Calculated properties

PET-OMat-S (machine-learned potential) predicts that Ge4Si3Ti [P-43m] has an arithmetic mean of the Voigt and Reuss shear moduli of 24.30 GPa, a VRH-averaged elastic modulus E of 64.62 GPa, an elastic stiffness coefficient c11 of 87.91 GPa, an elastic stiffness coefficient c12 of 50.91 GPa, an elastic stiffness coefficient c44 of 29.17 GPa and a Poisson's ratio from the Hill-averaged bulk and shear moduli of 0.330.